DFT results

- rhombohedral Ta₂B (R3m, No. 160): HSE06 (remark: doubtful: it includes the strain energy of another functional's geometry) formation energy -0.37 eV per atom